First-principles data

| Formula | Symmetry | Case | Theory | Theoretical band gap [eV] |
|---|---|---|---|---|
| Ni6Zn2Ge | No. 189 | (10-10)-oriented surface, 17.6 Å thick | HSE | 0.00 |